With r2SCAN on r2SCAN+rVV10 geometries, we obtain for a surface Ir atom (bonded to 9 Ir, and to C and Ru of the adsorbate; 0.2 Å above the adsorbate-free surface's top heavy atom; one of 2 alike) beside intact adsorbed RuCp2 on bare Ir(111) (coverage 0.98 per nm²) (remark: partly dissociated, with a bond stretched by over 18%; at best metastable, as a reacted form is lower) a Bader charge of Ir (ground state) of -0.03 e, a Bader charge of Ir (with the core hole, counting its charge) of -0.18 e and a range of the initial-state Ir 4f7/2 shifts over the like atoms (highest less lowest) of 0.08 eV.